First-principles data

HSE06 on r2SCAN geometries predicts that an O atom (bonded to 3 Ga; 3.19 Å from the defect) at an O vacancy (charge 0; the missing O was bonded to 2 In and 1 Zn; nearest metals Zn at 1.7 Å, In at 1.8 Å, In at 2.2 Å, Zn at 2.7 Å and Zn at 3.1 Å) in InGaZnO4 in the amorphous phase (remark: such values missed their lab check; a learned potential made the glass) has a ¹⁷O quadrupole coupling C_Q (eQV_zz/h) of 3.96 MHz.